Computed values

Calculations on the second intermediate in the aqueous cleavage of the Si-O bond of Si(OSiH3)2(CH3)-OSiH3 (a cluster model of a low-k organosilicate) by water (helped by H2PO4⁻) (3 further explicit waters, etchant at 1 mol/L, associative path; at this point: adduct) with B3LYP-D4/C-PCM yield a Si-O distance (bond to the leaving group) of 1.878 Å.
Calculations on the second intermediate in the aqueous cleavage of the Si-O bond of Si(OSiH3)F2-OSiH3 (a cluster model of SiO2) by water (helped by H2SO4) (3 further explicit waters, etchant at 1 mol/L, its parts already together, associative path; at this point: adduct) with B3LYP-D4/C-PCM yield a Si-O distance (bond to the leaving group) of 1.896 Å.
Calculations on the first intermediate in the aqueous cleavage of the Si-O bond of Si(OH)3-OAl(OH)2(H2O) (a cluster model of a silicate of Al) by HF (3 further explicit waters, etchant at 1 mol/L, associative path; at this point: adduct) with B3LYP-D4/C-PCM yield a Si-O distance (bond to the leaving group) of 1.636 Å, a Si-F distance (new bond) of 1.831 Å and an angle between the new bond and the bond to the leaving group of 90 degrees.
With B3LYP-D4/C-PCM, we obtain for aqueous Si(OH)2-O in the ring Si(OH)2O(SiH2O)4 (before any attack on the bond shown by the dash) a Si-O distance (bond to the leaving group) of 1.628 Å.
With B3LYP-D4/C-PCM, we obtain for the third intermediate in the aqueous cleavage of the Si-O bond of SiF2-O in the ring SiF2O(SiH2O)3 (a cluster model of SiO2) by HF (3 further explicit waters, etchant at 1 mol/L, associative path; at this point: adduct) a Si-O distance (bond to the leaving group) of 1.698 Å.
Calculations on aqueous Si(OH)3-OAs(OH)2 (before any attack on the bond shown by the dash) with B3LYP-D4/C-PCM yield a Si-O distance (bond to the leaving group) of 1.640 Å.
Calculations on the fourth transition state in the aqueous cleavage of the Si-O bond of SiF3-OSiH3 (a cluster model of SiO2) by water (helped by HF) (3 further explicit waters, etchant at 1 mol/L, associative path; at this point: Si-O breaks) with B3LYP-D4/C-PCM yield a Si-O distance (bond to the leaving group) of 2.534 Å and a magnitude of the imaginary frequency of 48 cm-1.
With B3LYP-D4/C-PCM, we obtain for the third transition state in the aqueous cleavage of the Si-O bond of Si(OSiH3)(OH)2-OSiH3 (a cluster model of SiO2) by water (helped by H2PO4⁻) (3 further explicit waters, etchant at 1 mol/L, associative path; at this point: Si-O breaks and H transfer) a Si-O distance (bond to the leaving group) of 1.869 Å and a magnitude of the imaginary frequency of 557 cm-1.
With B3LYP-D4/C-PCM, we obtain for the intermediate in the aqueous cleavage of the Si-O bond of Si(CH3)3-OSiH3 (a cluster model of a low-k organosilicate) by F⁻ (3 further explicit waters, etchant at 1 mol/L, associative path; at this point: adduct) a Si-O distance (bond to the leaving group) of 1.864 Å, a Si-F distance (new bond) of 1.923 Å and an angle between the new bond and the bond to the leaving group of 174 degrees.
With B3LYP-D4/C-PCM, we obtain for the third transition state in the aqueous cleavage of the Si-O bond of Si(OH)3-OAl(OH)3⁻ (a cluster model of a silicate of Al) by acid hydrolysis with H3O⁺ (3 further explicit waters, etchant at 1 mol/L, associative path; at this point: Si-O breaks and H transfer) a Si-O distance (bond to the leaving group) of 2.007 Å and a magnitude of the imaginary frequency of 513 cm-1.
With B3LYP-D4/C-PCM, we obtain for the third intermediate in the aqueous cleavage of the Si-O bond of SiH2(OH)-OSiH3 (a cluster model of hydrogen silsesquioxane) by HF with H3O⁺ (3 further explicit waters, etchant at 1 mol/L, its parts already together, associative path; at this point: adduct) a Si-O distance (bond to the leaving group) of 2.084 Å, a Si-F distance (new bond) of 1.680 Å and an angle between the new bond and the bond to the leaving group of 179 degrees.
Calculations on the second transition state in the aqueous cleavage of the Si-O bond of Si(OH)3-OGa(OH)2(H2O) (a cluster model of a silicate of Ga) by F⁻ (3 further explicit waters, etchant at 1 mol/L, associative path; at this point: Si-O breaks) with B3LYP-D4/C-PCM yield a Si-O distance (bond to the leaving group) of 2.279 Å and a magnitude of the imaginary frequency of 136 cm-1.